DFT results

monoclinic Cu2ZnSi2 (C2/m, no. 12), +1% biaxial strain in the (001) plane; DFT-PBEsol; average DOS within approximately ±0.2 eV of the Fermi level 0.296 states/eV per atom; average in-plane stress (tensile positive) 1.170 GPa
A15 Mo3Si (Pm-3n, no. 223); DFT-PBEsol; average DOS within approximately ±0.2 eV of the Fermi level 0.490 states/eV per atom; polycrystalline shear modulus in the Voigt-Reuss-Hill approximation 139.6 GPa; Young's modulus (Voigt–Reuss–Hill average) 356.9 GPa; elastic tensor component C11 502.1 GPa; elastic tensor component C12 151.6 GPa; elastic tensor component C44 119.8 GPa [expt.: Young's modulus 294.2 GPa (293 K), C11 505 GPa (single crystal, nanoindentation), C44 130 GPa (single crystal, nanoindentation)]
orthorhombic CrCo2 (Cmcm, no. 63), -1% biaxial strain in the (001) plane; r²SCAN+rVV10; average DOS within approximately ±0.2 eV of the Fermi level 1.042 states/eV per atom; strain energy Es 4.058 meV per atom; average in-plane stress (tensile positive) -6.618 GPa
Heusler Ni2CuSn; SOGGA11; average DOS within approximately ±0.2 eV of the Fermi level 0.643 states/eV per atom; mean Fermi speed 5.371 10⁵ m/s
rhombohedral Cs3In3P2 (R-3m, no. 166); DFT-PBEsol (remark: doubtful: the average over energy may be far from the value at the Fermi level itself, and can even change the other way); average DOS within approximately ±0.2 eV of the Fermi level 1.105 states/eV per atom
CuSnSb2 (I-42d), at 1.5 GPa; WC; average DOS within approximately ±0.2 eV of the Fermi level 0.509 states/eV per atom
Cr3Pt5 (P4/mmm); DFT-PBEsol (remark: doubtful: it relaxed to a cell whose proportions differ from the given one's by over 8%); average DOS within approximately ±0.2 eV of the Fermi level 1.000 states/eV per atom; spin polarization ratio near the Fermi energy 5.27 %; maximum spin magnetic moment on a single atom 0.361 μ_B
monoclinic Pt4MgGa5 (Cm, no. 8), +2% uniaxial strain along [001]; MS-B86bl; average DOS within approximately ±0.2 eV of the Fermi level 0.258 states/eV per atom